DFT results

Calculations on MnTi₃S₆ (space group P3̄1c) with DFT-r2SCAN yield an elastic constant C11 of 142 GPa, an elastic constant C12 of 26.6 GPa, an elastic constant C13 of 24.5 GPa, an elastic constant C33 of 88.6 GPa, an elastic constant C44 of 36.0 GPa and an elastic constant C15 of 3.8 GPa.